DFT results

Calculations on triclinic C₁₃H₉Cl₂N₅OS₂ (P1̄) with r²SCAN+rVV10 yield a 2p orbital population per C atom (occupied states) of 2.6, a centroid of the occupied C 2p PDOS (E_VBM = 0) of -5.15 eV, a 1s orbital population per H atom (occupied states) of 0.7, a centroid of the occupied H 1s PDOS (E_VBM = 0) of -5.85 eV, a 2p orbital population per O atom (occupied states) of 4.5 and a centroid of the occupied O 2p PDOS (E_VBM = 0) of -3.27 eV.

With hybrid DFT (HSE06), we obtain for orthorhombic Li₂PdO₂ (Immm) a theoretical smallest direct gap of 3.73 eV and a theoretical band gap with SOC of 3.20 eV.